We ran PBE on cubic HfFe₂V (Fm3̄m) and found that its near-Fermi-level density of states (DOS, window half-width ≈ 0.2 eV) is 0.916 states/eV per atom, its ⟨v_F⟩ is 2.666 10⁵ m/s, its spin polarisation near the Fermi level is 61.17 % and its maximum spin magnetic moment on a single atom is 0.749 μB.
We ran LDA on InScO3 (P63/mmc) (remark: without LO-TO splitting) and found that its top zone-centre optical mode is 654 cm-1.
We ran GLLB-SC on SnZn2O3 (Cmc21) and found that its calculated lowest direct band-gap energy E_dir is 3.475 eV.
When a two-dimensional crystal of SnZrS₄ (+2% in-plane uniaxial strain perpendicular to the shortest lattice vector) is calculated with GLLB-SC, the average electron effective mass is 0.36 m_0.
When trigonal Ga₅InAs₆ (P3m1) is calculated with GFN1-xTB (tight binding), the stiffness matrix element C44 is 20.86 GPa.
We ran WC on tetragonal ordered In₀.₅Al₀.₅Sb (P4̄m2) and found that its average volume per atom is 31.7 Å3/atom.
We ran PBEsol on monoclinic ordered CdSe₀.₄Te₀.₆ (Cm) and found that its average electron effective mass is 0.05 m_0.
We ran r2SCAN on monoclinic Sn₂OF₂ (C2/m) and found that its average electron effective mass is 0.78 m_0.
When La2Cu2I (P-6m2) is calculated with PBEsol, the formation energy per atom is -0.65 eV atom⁻¹.
We ran PBEsol on tetragonal SnTiSr₂O₆ (I4/m) (ε_biax = -0.5% in the (001) plane) and found that its strain perpendicular to the (001) plane is 0.359 %.
When face-centered cubic Sn is calculated with GFN1-xTB (tight binding), the energy relative to the diamond cubic phase is -1221 meV/atom.
We ran MACE-MPA-0 (machine-learned potential) on Sc2AuCdGe2 (Pmm2) and found that its Hill shear modulus is 31.36 GPa, its aggregate Young's modulus Y (VRH) is 83.83 GPa, its ν (Hill average) is 0.337, its speed of sound (longitudinal, polycrystalline) is 4.072 km s⁻¹, its transverse sound velocity v_t of the polycrystalline aggregate is 2.021 km s⁻¹ and its θ_D from the mean sound velocity is 250.3 K.
We ran r2SCAN on monoclinic Ti₂CaBaO₆ (Cm) (constrained to the BaSrTi₂O₆ lattice) and found that its ⟨d_NN⟩ is 2.030 Å and its avg. NN distance at the Ca site (12 neighbors) is 2.766 Å.
We ran PBE on Sb2AlFeO6 (Pmm2) (remark: not the ground state) and found that its magnetic moment per atom is 0.50 μB per atom.
When BaPb2Sn3O9 (P4/mmm) (+4.5% uniaxial strain along [110], other dimensions held) is calculated with PBEsol, the ⟨d_NN⟩ is 2.231 Å, the minimum first-shell coordination distance d_min of O is 2.031 Å and the d_max from O to its first coordination shell is 2.093 Å.
When hexagonal ordered VSe₀.₅S₀.₅ (P6̄m2) is calculated with PBE, the near-Fermi-level density of states (DOS, window half-width ≈ 0.2 eV) is 0.861 states/eV per atom and the ⟨v_F⟩ is 3.060 10⁵ m/s.
When TaW4Mo3 (Cmmm) (-1% uniaxial strain along [010]) is calculated with r2SCAN, the near-Fermi-level density of states (DOS, window half-width ≈ 0.2 eV) is 0.417 states/eV per atom, the energy difference ΔE with respect to the unstrained lattice is 1.849 meV/atom and the tension-positive uniaxial stress is -3.553 GPa.
When hexagonal MoRu₄NbC₆ (P6̄m2) is calculated with PET-OMat-S (machine-learned potential), the lowest zone-center optical phonon frequency (negative if imaginary) is 55.51 cm-1.
We ran LDA on monoclinic NiCoPt₂Si₄ (Pm) and found that its near-Fermi-level density of states (DOS, window half-width ≈ 0.2 eV) is 0.286 states/eV per atom.
When trigonal B₂NAs (P3̄m1) (constrained to the B₂NP lattice) is calculated with rev-vdW-DF2, the near-Fermi-level density of states (DOS, window half-width ≈ 0.2 eV) is 0.191 states/eV per atom.
We ran PBEsol on tetragonal ZrSrO₂Se (P4/mmm) (constrained to the SrZrO₂S lattice) and found that its ⟨d_NN⟩ is 2.337 Å and its avg. NN distance at the Se site (2 neighbors) is 2.559 Å.
We ran PBE on trigonal SnGeSi₄ (P3m1) and found that its average volume per atom is 23.5 Å3/atom.
We ran WC on rhombohedral Zn₂AsI (R3m) and found that its Hill shear modulus is 15.58 GPa, its aggregate Young's modulus Y (VRH) is 40.69 GPa, its stiffness matrix element C11 is 82.65 GPa, its stiffness matrix element C12 is 35.52 GPa and its stiffness matrix element C13 is 12.60 GPa.
When orthorhombic Cs₂TeSe₂ (Cmc2₁) (under uniaxial strain of -0.8% in the [010] direction) is calculated with PW91, the average electron effective mass is 0.52 m_0.